formula & case & functional & average DOS within approximately ±0.4 eV of the Fermi level [states/eV per atom] & spin polarization near the Fermi level [%] & highest spin magnetic moment among all atomic sites [μB] \\
\hline
PtTe$_{6}$V$_{2}$ & As$_{\mathrm{Te}}$ center (next to 1 Pt and 2 V) in a sheet, 1/18 substitution & HSE06 & 0.228 & -1.78 & 2.001 \\